DFT results

r2SCAN+D3(BJ) gives V3HfN4 in Pm-3m (remark: doubtful: the cell and its end members may not have kept one structure) a mixing enthalpy with respect to Fm-3m HfN and Fm-3m VN of 72.01 meV/atom.